α-Ga₂O₃ (R-3c) with 1.56 % of the Ga atoms substituted by Ta, i.e. 6.5×10²⁰ Ta per cm³, periodic neutral doping, host r2SCAN lattice, site symmetry 1, without spin-orbit coupling | r²SCAN (remark: not checked against measurements; another form is close in energy, and other methods may prefer it) | E − E_VBM of the second-lowest majority-spin Ta d level in the conduction band, band average: 4.90 eV | bottom of the second-lowest majority-spin Ta d level in the conduction band above the valence band edge: 4.82 eV | upper edge of the second-lowest majority-spin tantalum d level in the conduction band above the valence-band maximum: 5.01 eV | occupation of the second-lowest Ta-d state within the conduction band (majority-spin channel): 0.0 % | share on Ta of the second-lowest majority-spin Ta d level in the conduction band: 71 %
monoclinic β polymorph of Ga₂O₃ (C2/m) with Ga-site Ta doping (site fraction 8.33%, dopant density 3.2×10²¹/cm³), periodic supercell, dopant charge state q = 0, site next to 6 O, undoped r2SCAN cell parameters, site point group m, SOC not included | TASK on r²SCAN geometries (remark: not checked against measurements; dopant states pin the Fermi level, so the carrier count is an estimate) | E − E_VBM of the second-lowest majority-spin Ta d level in the conduction band, band average: 5.57 eV | bottom of the second-lowest majority-spin Ta d level in the conduction band above the valence band edge: 5.18 eV | upper edge of the second-lowest majority-spin tantalum d level in the conduction band above the valence-band maximum: 6.06 eV | occupation of the second-lowest Ta-d state within the conduction band (majority-spin channel): 38 % | share on Ta of the second-lowest majority-spin Ta d level in the conduction band: 73 %